Calculated properties

| crystal | space group | case | theory | cleaving energy [J m-2] |
|---|---|---|---|---|
| graphite (C) | P63/mmc | sheet, 4 layers | rev-vdW-DF2 | 0.40 |